First-principles data

Compound, Symmetry, System, Functional, Remark, Result
orthorhombic ordered Na₁.₅Li₀.₅ZnS₂, No. 44, +0.8% uniaxial strain along [100], GGA-PBEsol, -, total energy per atom referenced to zero strain 0.283 meV atom⁻¹; uniaxial normal stress (compression negative) 0.632 GPa
monoclinic ScGa₃O₆, No. 8, "+3% biaxial strain in the (001) plane, other dimensions held", GGA-PBEsol, -, total energy per atom referenced to zero strain 21.40 meV atom⁻¹; ⟨σ∥⟩ (tension positive) 10.07 GPa
tetragonal TiMoAl₆, No. 123, +2% uniaxial strain along [001], EAM (force field), doubtful: it relaxed to a cell whose proportions differ from the given one's by over 8%, total energy per atom referenced to zero strain 0.711 meV atom⁻¹; uniaxial normal stress (compression negative) 0.637 GPa
monoclinic ordered GaP₀.₈₇₅Sb₀.₁₂₅, No. 8, +4.5% uniaxial strain along [010], PET-OMat-S (machine-learned potential), -, total energy per atom referenced to zero strain 14.09 meV atom⁻¹; uniaxial normal stress (compression negative) 4.492 GPa
rutile germanium dioxide, -, +1% uniaxial strain along [100], PBEsol+D3(BJ), -, total energy per atom referenced to zero strain 0.492 meV atom⁻¹; uniaxial normal stress (compression negative) 1.710 GPa
tetragonal rhenium nitride tetrachloride, No. 79, +1.6% uniaxial strain along [001], r2SCAN+rVV10, -, total energy per atom referenced to zero strain 0.837 meV atom⁻¹; uniaxial normal stress (compression negative) 0.785 GPa
rhombohedral GeBi₂Te₄, No. 160, +3% biaxial strain in the (0001) plane, LDA, -, total energy per atom referenced to zero strain 12.09 meV atom⁻¹; ⟨σ∥⟩ (tension positive) 2.048 GPa
hexagonal MoRu₉, No. 187, -1.5% biaxial strain in the (0001) plane, PET-OMat-S (machine-learned potential), -, total energy per atom referenced to zero strain 12.23 meV atom⁻¹; ⟨σ∥⟩ (tension positive) -9.660 GPa
ordered GaTe₀.₅Se₀.₅, -, "atomically thin sheet, +4.5% uniaxial strain along a shortest lattice vector, other dimensions held", PET-OMat-S+D3(BJ) (machine-learned potential), -, total energy per atom referenced to zero strain 12.73 meV atom⁻¹; 2D uniaxial stress σ (positive in tension) 2.547 N/m
ordered W₀.₅Mo₀.₅S₂, -, "atomically thin sheet, +1.5% uniaxial strain in its plane, at right angles to a shortest lattice vector", r²SCAN, -, total energy per atom referenced to zero strain 2.826 meV atom⁻¹; 2D uniaxial stress σ (positive in tension) 2.075 N/m
K4ZnP2, R-3m, -0.5% biaxial strain in the (0001) plane, GGA-PBEsol, -, total energy per atom referenced to zero strain 0.217 meV atom⁻¹; ⟨σ∥⟩ (tension positive) -0.212 GPa
trigonal ordered Cd₀.₅Hg₀.₅Te, No. 156, "+1.5% biaxial strain in the (0001) plane, other dimensions held", PET-MAD-S 1.6+D3(BJ) (machine-learned potential), -, total energy per atom referenced to zero strain 4.480 meV atom⁻¹; ⟨σ∥⟩ (tension positive) 1.328 GPa
Pt3PdSi4, Pm, +0.75% biaxial strain in the (010) plane, PET-OMAD-S (machine-learned potential), -, total energy per atom referenced to zero strain 0.887 meV atom⁻¹; ⟨σ∥⟩ (tension positive) 1.312 GPa
tetragonal ordered Ge₀.₂₅Si₀.₇₅O₂, No. 81, "+1.5% biaxial strain in the (001) plane, other dimensions held", PW91, -, total energy per atom referenced to zero strain 1.189 meV atom⁻¹; ⟨σ∥⟩ (tension positive) 0.846 GPa
zinc-blende ZnSe, F-43m, -4.5% biaxial strain in the (001) plane, PET-MAD-S 1.6 (machine-learned potential), -, total energy per atom referenced to zero strain 25.19 meV atom⁻¹; ⟨σ∥⟩ (tension positive) -4.125 GPa
rhombohedral ordered Mg₀.₂Zn₀.₈O, No. 160, +4.5% biaxial strain in the (0001) plane, MACE-MPA-0+D3(BJ) (machine-learned potential), -, total energy per atom referenced to zero strain 35.39 meV atom⁻¹; ⟨σ∥⟩ (tension positive) 9.873 GPa
monoclinic AsB₃O₆, No. 5, "+3% uniaxial strain along [001], other dimensions held", GGA-PBEsol, -, total energy per atom referenced to zero strain 5.104 meV atom⁻¹; uniaxial normal stress (compression negative) 5.197 GPa; orientationally averaged effective hole mass (harmonic average) 3.175 m_e
SnGe, I-4m2, +2% uniaxial strain along [110], LDA, doubtful: it includes the strain energy of another functional's geometry, total energy per atom referenced to zero strain 5.555 meV atom⁻¹
orthorhombic Co₂NiCu₂, No. 44, "+1% biaxial strain in the (010) plane, other dimensions held", MACE-MPA-0 (machine-learned potential), -, total energy per atom referenced to zero strain 2.661 meV atom⁻¹; ⟨σ∥⟩ (tension positive) 3.664 GPa
CaH2O2, -, "sheet, -1.5% biaxial strain in its plane", GGA-PBEsol, -, total energy per atom referenced to zero strain 2.194 meV atom⁻¹; mean normal membrane stress (tension positive) -1.043 N/m
SiGeO4, I41md, -1% uniaxial strain along [001], rigid-ion Morse (force field), -, total energy per atom referenced to zero strain 1.296 meV atom⁻¹; uniaxial normal stress (compression negative) -4.727 GPa
monoclinic ordered PbSe₀.₆Te₀.₄, No. 12, "-2.4% biaxial strain in the (0001) plane, other dimensions held", GFN1-xTB (tight binding), -, total energy per atom referenced to zero strain 21.28 meV atom⁻¹; ⟨σ∥⟩ (tension positive) -5.347 GPa
tetragonal lead metastannate, No. 87, -2% biaxial strain in the (001) plane, SevenNet-l3i5 (machine-learned potential), -, total energy per atom referenced to zero strain 2.485 meV atom⁻¹; ⟨σ∥⟩ (tension positive) -1.149 GPa
monoclinic ordered MgSi₀.₅Ge₀.₅N₂, No. 7, -0.75% biaxial strain in the (010) plane, PBE+D3, -, total energy per atom referenced to zero strain 1.201 meV atom⁻¹; ⟨σ∥⟩ (tension positive) -2.252 GPa